compound, symmetry, system, functional, mean atomic volume [Å^3/atom]
AsBiTl₂, I4̄2d, +1.2% biaxial strain in the (110) plane, PBEsol, 35.4
AgCuGeHgTe₄, Ama2, -, PBEsol, 29.9
AsNi₅Zr, P4/mmm, -, SevenNet-0 (machine-learned potential), 13.3
La6In2AlGe, F222, -, PBEsol, 29.0